perovskite SrTiO3 with 4 Ca for Sr in 8 formula units, one quasi-random cell, (001) film at +2% biaxial strain, space group Pm
functional: GGA-PBEsol
remark: not checked against measurements; for one orientation of the dopants
mean biaxial stress (negative if compressive): 3.3 GPa